According to r²SCAN+rVV10, C42H22N8O2 [C2, #5] has a number of electrons in occupied 2p states per N atom of 3.4 and a band center ε_2p − E_VBM of occupied N states of -4.61 eV.
At the r2SCAN level, BaSrCd2F8 [I-4, #82] shows a calculated direct gap E_g^dir of 5.14 eV.
At the r2SCAN level, Hf3CoGe3 [C2/m] shows a cell volume per atom of 17 Å3/atom.
According to r2SCAN, Y3RuIn5 [P-62m, #189] has an electronic density of states at the Fermi level N(E_F) of 0.50 per eV per atom.
According to r2SCAN, Sr2RhPt3Ge4 [P-4m2, #115] has a resistivity–mean free path product along the worst axis of 86.4 ×10⁻¹⁶ Ω m² and a current spin polarisation P of 7 %.
According to r2SCAN, Mg3HfZr [P63mc] has a Hf 5d PDOS at E_F (states/eV/Hf atom) of 0.94 and a Zr 4d PDOS at E_F (states/eV/Zr atom) of 0.81.
At the r2SCAN level, Y3MgNi14 [R3m, #160] shows an ω_p of 2.94 eV, an RMS Fermi velocity of 2.35 ×10⁵ m/s, a λ × ρ_0 of 15.4 ×10⁻¹⁶ Ω m², a minimum plasma energy ħω_p of 2.41 eV, a maximum Drude plasma frequency of 3.17 eV and a ρ × λ (best axis) of 13.5 ×10⁻¹⁶ Ω m².
At the r2SCAN level, Cr3GaC2 [P6_3/mmc, #194] shows an intensity reflection coefficient at 450 nm of 44 %, an intensity reflection coefficient at 550 nm of 47 %, an intensity reflection coefficient at 633 nm of 48 % and an intensity reflection coefficient at 650 nm of 49 %.
At the r2SCAN level, ScRhGa3 [Pm-3m, #221] shows an unscreened Drude plasma frequency ħω_p of 2.99 eV, an energy of the lowest plasmon mode of 15.23 eV, an opaque-surface solar absorptance α_sol of 46 %, a T_lum (film thickness 10 nm) of 24 % and an average interband dielectric loss factor ε″ over the 800–2500 nm band of 35.
At the r2SCAN level, Y7SiS5 [Cmcm, #63] shows a resistivity–mean free path product along the worst axis of 37.6 ×10⁻¹⁶ Ω m².
According to r2SCAN, MgPd [P4/mmm, #123] has a Mg-site V_zz of 0.31 ×10²¹ V/m², an electric field gradient asymmetry η at the magnesium nucleus of 0.00, a magnitude of C_Q(Mg) of 1.48 MHz, a highest Mg NQR frequency of 0.445 MHz, a Pd-site V_zz of -1.11 ×10²¹ V/m² and an electric field gradient asymmetry η at the palladium nucleus of 0.00.
At the r2SCAN level, Ba2SrRhO6 [Fm-3m, #225] shows a mass density of 5.97 g cm⁻³.
According to r²SCAN+U+rVV10, C4H6Mn2O6 [P21/c] has a net magnetic moment μ of 0.0 μB/atom.
According to r2SCAN, Ca9Sn3N2 [P-3m1] has an interstitial electron count per f.u. of 0.48.
At the r2SCAN level, CaTi3Bi4 [Fmmm] shows a resistivity–mean free path product along the worst axis of 590 ×10⁻¹⁶ Ω m².
According to r²SCAN+U, Cr2O3 [Ia-3, #206] has a fully spin-polarised energy range at the top of the valence band of 2.06 eV and an opposite-spin conduction band edge above the CBM of 0.54 eV.